DFT results

BEEF-vdW run on Ca2MgTe2S (space group Immm) (remark: without LO-TO splitting) finished: maximum zone-center phonon frequency (no LO-TO splitting) = 238 1/cm
rVV10 run on selenium(IV) oxide (space group Pmc2₁) finished: lowest optical phonon frequency at Γ (imaginary shown as negative) = 28.65 1/cm